bare CoSi2(111), ending in a Si-Co-Si trilayer, surface Co atom (bonded to 7 Si, and to P of the adsorbate; 0.4 Å below the adsorbate-free surface's top heavy atom) beside intact adsorbed PH3, coverage 0.91 per nm² by r2SCAN on r2SCAN+rVV10 geometries => Bader charge of Co (ground state) -0.83 e, Bader charge of Co (with the core hole, counting its charge) -0.59 e
bare Co(0001), surface Co atom (bonded to 9 Co, and to Cl and Mo of the adsorbate; 0.1 Å above the adsorbate-free surface's top heavy atom; one of 4 alike) beside intact adsorbed MoCl5, coverage 1.19 per nm² by r2SCAN on r2SCAN+rVV10 geometries (remark: at best metastable, as a reacted form is lower) => Bader charge of Co (ground state) 0.10 e, Bader charge of Co (with the core hole, counting its charge) -0.01 e, local spin moment of Co (ground state) 1.77 μB, local spin moment of Co (with the core hole) 0.44 μB, range of the initial-state Co 2p3/2 shifts over the like atoms (highest less lowest) 0.08 eV